First-principles data

[r²SCAN] zinc-blende ZnS (F-43m), Al on Zn's site next to a vacancy of Zn, charge -1 (remark: such values missed their lab check, which had only other elements): initial-state S 2p binding-energy shift from the perfect crystal (one atom 1.3 Å from the defect's centre) = -0.84 eV, initial-state S 2p binding-energy shift from the perfect crystal (mean over 2 atoms 2.9 Å from the defect's centre) = -1.29 eV, initial-state S 2p binding-energy shift from the perfect crystal (mean over 2 atoms 3.0 Å from the defect's centre) = -0.03 eV, initial-state Zn 2p binding-energy shift from the perfect crystal (mean over 2 atoms 3.2 Å from the defect's centre) = -0.40 eV, initial-state Zn 2p binding-energy shift from the perfect crystal (mean over 2 atoms 3.3 Å from the defect's centre) = -0.48 eV, initial-state S 2p binding-energy shift from the perfect crystal (one atom 3.9 Å from the defect's centre) = -1.36 eV